{"compound": "stibnite (antimony trisulfide)", "system": "As_{S} defect, 4c Wyckoff site, 3 Sb neighbors, mean distance 2.72 Å", "method": "r2SCAN+rVV10", "shortest As–S separation, defect charge +5 [Å]": 2.26, "displacement of As from the lattice site in charge state +5 [Å]": 2.19, "shortest As–Sb separation, defect charge -1 [Å]": 2.63, "displacement of As from the lattice site in charge state -1 [Å]": 0.20}
{"compound": "clean amorphous HfO2 surface", "system": "ligand transfer O* + CF4 → O-CF3* + F*, which hands F to a top Hf atom (originally bonded to 5 O), 1.19 nm² supercell", "method": "r2SCAN+rVV10", "remark": "not checked against measurements; a lower path may exist; one patch of a glass that a learned potential made", "intrinsic activation energy (relative to the adsorbed reactant) [eV]": 1.66, "transition-state energy relative to the separated reactants [eV]": 1.16, "barrier height for the reverse reaction [eV]": 3.34, "overall energy barrier (largest energy rise from any state to any later state) [eV]": 1.66}
{"compound": "Ir(111) with no preadsorbed species", "system": "band of the symmetric Mo-F stretch of F bonded to Ir and Mo (mixed with the Ir-Mo stretch of Mo bonded to five F and Ir; skeletal bend at Mo bonded to five F and Ir; the lower in wavenumber of 2 such; one mode per cell) at the reacting site after the step MoF6 → MoF5* + F*, 1.0 nm² surface cell", "method": "r2SCAN+rVV10", "remark": "not checked against measurements; the product may have lower forms", "IR intensity per cell from the dynamic dipole normal to the surface [km/mol]": 10}
{"compound": "cleavage of SiF3N(CH3)2* into N(CH3)2* and SiF3* on PtSi(011) terminated by Si (axis convention b < a < c)", "method": "harmonic transition-state theory on rev-vdW-DF2", "remark": "this method missed its lab check on barriers", "log10 of the reactive sticking coefficient at 300 °C": -1.9}
{"compound": "mixed NH2/OH/NH-terminated a-Si2N2O (1.7, 3.4 and 3.4 per nm² respectively)", "system": "recoil ejection of Si(OH) from the surface, Si(OH) kicked collectively along the outward normal, 1 Si–O + 2 Si–N bonds to the surface, Si depth 2.26 Å below the top atom, cell area 1.18 nm², 0 K", "method": "r2SCAN molecular dynamics", "remark": "not checked against measurements; a learned potential made the glass; the threshold for a recoil of one of its atoms alone could be quite different", "threshold recoil energy (at which the Si leaves as fragment of 1 Si, 1 N, 2 H and 1 O) [eV]": 21.0}
{"compound": "Zn4SeS3", "space_group": "P-43m", "system": "interstitial Co, an ordered alloy", "method": "DD-RSH-CAM", "remark": "a lower state may be missing; this method missed its lab check on levels", "zero-phonon energy for electron capture at a centre of charge +2 [eV]": 1.86, "relaxation energy E_rel (electron capture, initial charge +2) [eV]": 0.79, "peak photon energy emitted if electron capture by the +2 charge state is radiative [eV]": 1.07, "free-to-bound emission linewidth at 300 K (electron capture in charge state +2) [eV]": 0.49}
{"compound": "dissociation of SiH2I2* into SiH2I* and I* on the Si-terminated (112) surface of tetragonal WSi2 precovered with 5.6 I atoms/nm²", "system": "supercell area of 1.24 nm²", "method": "harmonic transition-state theory on RPBE//rev-vdW-DF2", "remark": "the surface itself rearranges; the layer has a lower arrangement that the search missed; the layer rearranges into a higher form than its reference, and a lower one may exist; may include a further rebuilding of the surface; the reactant is unbound in this method, so this means little", "log₁₀ of the forward rate constant kf (s⁻¹) at 200 °C": -19.4, "log₁₀ of the forward rate constant kf (s⁻¹) at 300 °C": -13.8, "log₁₀ of the forward rate constant kf (s⁻¹) at 400 °C": -9.9}
{"compound": "gas-phase dissociation ScH(tBu)2⁻ (rearranged) → ScH(tBu) + tBu⁻", "method": "ωB97M-V//ωB97X-D3(BJ)", "remark": "not checked against measurements", "D(0 K) [eV]": 3.17}
{"compound": "amorphous In-Ga-Zn oxide (In:Ga:Zn = 1:1:2)", "system": "O atom (bonded to 1 In and 2 Ga; 2.74 Å from the defect) at an O vacancy holding one H (charge +1; as H on metal; the missing O was bonded to 1 In, 1 Ga and 2 Zn; nearest metals Ga at 1.8 Å, Zn at 2.2 Å, In at 2.5 Å, Zn at 2.9 Å and Ga at 3.2 Å)", "method": "DFT-r2SCAN", "remark": "not checked against measurements; a learned potential made the glass; without the cell's charged background, about 0.2 eV higher per unit of positive charge; with the core hole its sign may differ", "initial-state chemical shift of the O 1s binding energy from its mean in the defect-free film [eV]": 0.28, "initial-state O 1s core-level shift (CLS) from the same atom's binding energy in the pristine structure [eV]": 0.05}
{"compound": "a free-standing (100) film of 6 cation layers cut from polar orthorhombic (Pca21) Hf0.5Zr0.5O2", "system": "polar axis c, Hf and Zr in alternate planes, 1×2 cell, bare, doped with 1 La for Hf and 1 F for O per 51 Å² cell, dopants in the outermost cation layer at the face with the lower vacuum level before doping", "method": "PBEsol on r2SCAN+rVV10 geometries", "remark": "not checked against measurements; the doped film is only metastable", "La doping energy relative to hexagonal La2O3 and HF as reactants and monoclinic HfO2 and H2O as products [eV per La]": -2.323, "dopant-induced change in the vacuum energy difference across the slab (surface with higher E_vac before doping minus the opposite surface) [eV]": 0.84}
{"compound": "[Pt(C2H8N2)(H2O)2]2+ = [Pt(C2H8N2)(OH)(H2O)]+ + H+ (aqueous)", "system": "ligand, in any protonation state: ethylenediamine", "method": "PBE0-D3(BJ)/SMD//B3LYP-D4 with 12 explicit outer waters", "remark": "the same calculation in ωB97M-V/SMD missed its lab check; the method's mean absolute error on like measurements is 2.2 log units", "pKa value at 25 °C": 4.0}
{"compound": "ZrF4 in amorphous form", "system": "reaction Zr(C2H5)4* → Zr vacancy + Zr(C2H5)4(g) at a top Zr atom (originally bonded to 6 F), 1.39 nm² supercell", "method": "rev-vdW-DF2//r2SCAN+rVV10", "remark": "not checked against measurements; one site of one small amorphous model", "E_des of the etch product [eV]": 1.95}